Computed values

MS0 predicts that a (010)-cut slab of LaIrAl (about 8 Å thick (on the ordered crystal's own axes)) has a work function of 3.06 eV.
r²SCAN predicts that the (110) facet of Ti2Nb2CN3 (P4mm) (8.7 Å film) has a work function of 3.05 eV.
LDA predicts that a (001) film of MgZr (about 10 Å thick ({100} on the underlying cubic axes), with Zn for the outermost Mg) has a work function of 4.09 eV.
r2SCAN+rVV10 predicts that the (010) facet of CrMoAs2 (Pmc21) (12.5 Å film) has a work function of 3.44 eV.
HSE06 gives the (100) facet of Y2Zn2Al (P4/mbm) (13.8 Å film) a work function of 2.87 eV.
LDA gives the (001) surface of ZrPtGe (Pnma) (11.5 Å film) a work function of 4.27 eV.
r²SCAN gives the (001) facet of MgSc3In (Cmcm) (9.3 Å film) a work function of 3.61 eV.
HSE06 gives the (100) facet of ZrNi2Si2 (I4/mmm) (9.3 Å film) a work function of 4.57 eV.
LDA predicts that the (100) facet of TiW2 (I4/mmm) (11.0 Å film) has a work function of 4.21 eV.
HSE06 predicts that the (11-20) facet of BaGeAs (P-6m2) (18.3 Å film) (remark: doubtful) has a work function of 3.21 eV.
optB88-vdW predicts that a (001)-cut slab of Sc3Ga2N5 (about 8 Å thick ({110} on the underlying cubic axes)) (remark: doubtful) has a work function of 3.34 eV.
GGA-PBEsol predicts that the (100) facet of Ti3Zr2C2N3 (C2/m) (17.9 Å film) has a work function of 3.85 eV.
r2SCAN+D3(BJ) predicts that the (101) facet of YbPb (P4/mmm) (8.3 Å film) has a work function of 3.58 eV.
HSE06 gives the (110) surface of Ru3Ir2NiAl2 (P4/mmm) (3.9 Å film) a work function of 4.78 eV.
vdW-DF2 gives the (010) facet of Ca5Ag (C2/m) (7.7 Å film) a work function of 1.93 eV.
MS-PBEl gives the (110) surface of Hf3Cu (P4/mmm) (8.8 Å film) a work function of 3.86 eV.
MVS predicts that the (100) facet of Hf2Nb3C2N3 (C2/m) (13.8 Å film) has a work function of 4.68 eV.
HSEsol gives the (110) facet of MnNiN2 (I-42d) (9.0 Å film) a work function of 5.15 eV.
r²SCAN predicts that the (100) facet of Cr8N (P42/mnm) (12.4 Å film) has a work function of 4.86 eV.
GGA-PBEsol predicts that the (10-10) facet of Sc3IrO (R-3c) (5.3 Å film) has a work function of 3.13 eV.
r²SCAN predicts that the (11-20) facet of Zr2Ni3Sn2 (R3m) (4.3 Å film) has a work function of 4.08 eV.
HSE06 predicts that the (010) facet of Ca5LaN4 (C2/m) (7.2 Å film) has a work function of 2.20 eV.
WC predicts that the (10-10) facet of Pd6Cu2Ge (P-62m) (6.3 Å film) has a work function of 4.88 eV.
HSE06 predicts that the (11-20) facet of RhCoPt2 (R-3m) (6.7 Å film) (remark: doubtful) has a work function of 4.73 eV.